DFT results

crystal & space group & method & density of states within about 0.2 eV of the Fermi level [states/eV per atom] \\
\hline
Ti$_{6}$N & No. 162 & LDA & 0.927 \\
Y$_{3}$Pd$_{2}$Ga & No. 123 & rVV10 & 0.602 \\